DFT results

Task: estimate the r2SCAN+rVV10 on rev-vdW-DF2 geometries result for an ordered monolayer of the sulfonic acid C4H10O3S (R-SO3H → RSO3* + ½ H2, R = butyl) on clean Al(111) (coverage 4.15 molecules nm⁻², 2 per surface cell) (remark: not checked against measurements; a thicker slab binds a little more weakly).
Answer: reaction energy per molecule relative to the uncoated surface and gas-phase molecules (negative = favorable) -2.44 eV

Task: estimate the BEEF-vdW on rev-vdW-DF2 geometries result for an ordered monolayer of the carboxylic acid C7H5F9O2 (R-COOH → RCOO* + H*, R = 1H,1H,2H,2H-perfluorohexyl, H* on a surface anion) on clean rutile TiO2(110) slab (coverage 2.61 molecules nm⁻², 1 per surface cell) (remark: not checked against measurements; sensitive to the slab's thickness).
Answer: reaction energy per molecule relative to the uncoated surface and gas-phase molecules (negative = favorable) -1.83 eV

Task: estimate the rev-vdW-DF2 result for an ordered monolayer of the thiol C7H8S (R-SH → RS* + H*, R = benzyl, H* on a surface anion) on bare (10-10)-oriented GaN surface (coverage 3.04 molecules nm⁻², 1 per surface cell) (remark: not checked against measurements).
Answer: reaction energy per molecule relative to the uncoated surface and gas-phase molecules (negative = favorable) -3.05 eV and areal reaction energy ΔE/A (uncoated surface and gas as reference, ΔE < 0 favorable) -9.3 eV/nm²

Q: What does r2SCAN+rVV10 on rev-vdW-DF2 geometries give for an ordered monolayer of the carboxylic acid C11H5F17O2 (R-COOH → RCOO* + H*, R = 1H,1H,2H,2H-perfluorodecyl, H* on a surface anion) on bare (100)-oriented MgO surface (coverage 3.79 molecules nm⁻², 2 per surface cell) (remark: not checked against measurements)?
A: The reaction energy per molecule relative to the uncoated surface and gas-phase molecules (negative = favorable) is -2.50 eV.

Q: What does BEEF-vdW on rev-vdW-DF2 geometries give for an ordered monolayer of the phosphonic acid C12H24F3O3P (R-PO(OH)2 → RPO3H* + ½ H2, R = 12,12,12-trifluorododecyl) on clean Pt(111) (coverage 5 molecules nm⁻², 1 per surface cell) (remark: not checked against measurements; includes a rearrangement of the surface)?
A: The reaction energy per molecule relative to the uncoated surface and gas-phase molecules (negative = favorable) is -0.87 eV.

Q: What does BEEF-vdW on rev-vdW-DF2 geometries give for an ordered monolayer of the thiol C6H5F9S (R-SH → RS* + ½ H2, R = 1H,1H,2H,2H-perfluorohexyl) on bare (110)-oriented NiAl surface (coverage 2.47 molecules nm⁻², 2 per surface cell) (remark: not checked against measurements)?
A: The reaction energy per molecule relative to the uncoated surface and gas-phase molecules (negative = favorable) is -1.26 eV and the WF of the uncoated surface is 4.88 eV.

Q: What does rev-vdW-DF2 give for an ordered monolayer of the thiol C11H24OS (R-SH → RS* + H*, R = 11-hydroxyundecyl, H* on a surface anion) on pristine (-111) facet of monoclinic-phase ZrO2 (coverage 2.25 molecules nm⁻², 1 per surface cell) (remark: not checked against measurements)?
A: The reaction energy per molecule relative to the uncoated surface and gas-phase molecules (negative = favorable) is -2.35 eV and the areal reaction energy ΔE/A (uncoated surface and gas as reference, ΔE < 0 favorable) is -5.3 eV/nm².

Q: What does BEEF-vdW on rev-vdW-DF2 geometries give for an ordered monolayer of C6H6O (R-OH → RO* + H*, R = phenyl, H* on a surface anion) on bare tetragonal SrTiO3(001), TiO2-ended (coverage 3.3 molecules nm⁻², 1 per surface cell) (remark: not checked against measurements)?
A: The reaction energy per molecule relative to the uncoated surface and gas-phase molecules (negative = favorable) is -1.33 eV.